Simulation summary

formula; case; functional; remark; energy relative to the separated atoms at R = 0.25 Å [eV]; energy relative to the separated atoms at R = 0.3 Å [eV]; energy relative to the separated atoms at R = 0.35 Å [eV]; energy relative to the separated atoms at R = 0.4 Å [eV]; energy relative to the separated atoms at R = 0.45 Å [eV]; energy relative to the separated atoms at R = 0.5 Å [eV]
silicon–hafnium neutral-atom pair in isolation; lowest state found, referenced to the free atoms; scalar-relativistic r²SCAN; not checked against measurements; 9480.7; 6005.8; 4004.0; 2782.1; 1984.3; 1434.8